compound & space group & case & functional & remark & result \\
\hline
monoclinic Sn2MgNa6 & No. 12 & - & DFT-PBEsol & - & softest optical mode frequency at q = 0 (negative if unstable) 41.56 1/cm \\
rhombohedral In2YKCl6 & No. 146 & neutral point defect V_{Cl} (site 2 of 2), 30-site supercell, all Δμ = 0 relative to the elemental phases & DFT-HSE06 & doubtful: it includes the strain energy of another functional's geometry & E_form 3.67 eV \\
tetragonal InAg2Y3(101) surface & No. 123 & 13.7-Å-thick slab & DFT-r2SCAN & - & E_surf 1.23 J/m2 \\
tetragonal Al2AuPtCa(100) surface & No. 129 & 6.4-Å-thick slab & HISS+SOC & doubtful & density of electronic states g(E) within roughly 0.2 eV on either side of the Fermi level 0.287 states/eV per atom \\
monoclinic Al4In2As3Sb3 & No. 8 & - & DFT-PBEsol & - & formation enthalpy -0.19 eV atom⁻¹ \\
tetragonal Al2Ni(100) surface & No. 139 & 6.0-Å-thick slab & DFT-PBEsol & - & E_surf 1.66 J/m2 \\
monoclinic IrLaO4(001) surface & No. 14 & 11.1-Å-thick slab & DFT-r2SCAN & - & density of electronic states g(E) within roughly 0.2 eV on either side of the Fermi level 0.534 states/eV per atom \\
calcium metagermanate wollastonite & - & point defect Au_{Ge} (site 2 of 3), 1 in every 6 substituted & DFT-r2SCAN & - & a 7.195 Å; lattice parameter b 7.451 Å; lattice parameter c 8.151 Å; ⟨dNN⟩ (dopant site, 4-fold coordination) 1.973 Å; volume change per atom -1.893 % \\
orthorhombic Nb5Si2P & No. 69 & neutral point defect V_{Nb} (4-fold site), supercell size: 32 atoms & PBEsol+DMFT & - & long-time d-shell moment in the paramagnet (maximum over sites) 0.076 Bohr magnetons; largest instantaneous d-shell magnetic moment 1.727 Bohr magnetons \\
trigonal Rh5Te8 & No. 164 & - & HLE17 & - & density of electronic states g(E) within roughly 0.4 eV on either side of the Fermi level 0.586 states/eV per atom \\
trigonal AgLuTe2(10-10) surface & No. 164 & 11.1-Å-thick slab & r²SCAN+SOC & - & E_vac − E_CBM 4.20 eV \\
In6AlP6As & R3m & Sn substituting for In (site 1 of 6), 1 in 18 & DFT-r2SCAN & - & a 4.169 Å; lattice parameter c 71.25 Å; ⟨dNN⟩ (dopant site, 4-fold coordination) 2.577 Å; volume change per atom 0.794 % \\